First-principles data

r²SCAN+D3(BJ) run on α-Mg2C3, Re_Mg defect, Re doping level: 4.17% finished: total magnetization of the cell = 1 Bohr magnetons, maximum local spin moment = 0.352 Bohr magnetons
HSE06 hybrid DFT run on UBiTe (P4/nmm), neutral H interstitial, 24-atom cell finished: total magnetization of the cell = 21.8 Bohr magnetons, maximum local spin moment = 2.720 Bohr magnetons
r²SCAN+D3(BJ) run on nevskite (BiSe), Cd_Bi defect (site 2 of 3), 1-in-18 replacement (remark: doubtful: the moment doesn't fit the electron count, so bands are partly filled on this k-mesh) finished: total magnetization of the cell = 0.556 Bohr magnetons, maximum local spin moment = 0.054 Bohr magnetons
DFT-LDA run on rhombohedral WCa3O6 (#148), Br_O defect (site 2 of 2), 1-in-24 replacement finished: total magnetization of the cell = 1 Bohr magnetons, maximum local spin moment = 0.493 Bohr magnetons
DFT (PBEsol) run on moganite (SiO2), Yb_Si defect (site 2 of 2), 1-in-12 replacement finished: total magnetization of the cell = 2 Bohr magnetons, maximum local spin moment = 0.976 Bohr magnetons
OFR2 run on Sr2CoNbO6 (Fm-3m), Hf substituting for Nb, 1 in 4 (remark: doubtful: the cell isn't fully relaxed) finished: total magnetization of the cell = 1 Bohr magnetons, maximum local spin moment = 0.234 Bohr magnetons
WC run on hexagonal CuAgK2Te2 (#187), Pb_Ag defect, 1-in-4 replacement (remark: doubtful: the moment doesn't fit the electron count, so bands are partly filled on this k-mesh) finished: total magnetization of the cell = 0.555 Bohr magnetons, maximum local spin moment = 0.085 Bohr magnetons
r2SCAN meta-GGA run on kesterite Cu2ZnSnSe4 (I-4), W substituting for Cu (site 1 of 2), 1 in 8 (remark: doubtful) finished: total magnetization of the cell = 0.004 Bohr magnetons, maximum local spin moment = 0.000 Bohr magnetons